Simulation summary

formula  case  method  remark  E_seg at the most stable segregation site, relative to a substitutional site in bulk MoSi2 (negative if bound) [eV]
ruthenium substituted for silicon at the (114)[1-10] symmetrical tilt grain boundary in C11b-structured MoSi2  1 solute atom per 0.81 nm²  PBEsol  not checked against measurements  -3.85